DFT results

compound, symmetry, case, theory, ΔEf [eV atom⁻¹]
NiAlAsSe, "P3m1, no. 156", -, r2SCAN+rVV10, -0.59
La5Ni2As, "P21/m, no. 11", nonmagnetic calculation, DFT-r2SCAN, -0.56
CsCuPo3Se, "P212121, no. 19", -, r2SCAN+rVV10, -0.36
Mn4C3N, "P-43m, no. 215", -, DFT-r2SCAN, 0.18
Nb2MoO6, "P21/c, no. 14", -, DFT-r2SCAN, -2.55
Nd2PdPb, Pnma, -, DFT-r2SCAN, -0.72
BaHf5Sn3, Immm, no spin, DFT-r2SCAN, -0.32
TiNbC2, "R-3m, no. 166", -, DFT-r2SCAN, -0.84
MnNi2Bi, "P4/mmm, no. 123", -, r2SCAN+rVV10, 0.11
Ba5CuC2O2, "Pm, no. 6", -, DFT-r2SCAN, -1.11
NbSbO5, "P21/c, no. 14", nonmagnetic calculation, r2SCAN+rVV10, -2.21
LaCdAsO, "P4/nmm, no. 129", -, r2SCAN+rVV10, -2.04
Be2ZrTiO6, "R-3, no. 148", -, DFT-r2SCAN, -3.17
SiSeF8, "P-3, no. 147", -, r2SCAN+rVV10, -2.63
Mg3BiAs2P, Pnma, -, r2SCAN+rVV10, -0.48
KOsBeH7, "C2, no. 5", -, DFT-r2SCAN, -0.19